DFT results

| crystal | space group | theory | result |
|---|---|---|---|
| CaEuFe$_4$Si$_4$ | Cmmm, #65 | DFT-PBEsol | mass per unit volume 5.857 g/cm3; mean nearest-neighbour distance 2.417 Å; cell parameter a 5.526 Å; b lattice parameter 9.801 Å; c 5.524 Å; average distance d$_{avg}$ from Ca to the 16 nearest atoms 3.094 Å |
| La2Cu2SO3 | R-3m | PBEsol0 | onset energy of strong light absorption (abs. coeff. 10/μm) 4.546 eV; reflectivity at 589 nm 13.45 %; n(589 nm) 2.158; extinction coefficient k at 589 nm 0.000; n(193 nm) 2.266; extinction coefficient k at 193 nm 0.999 |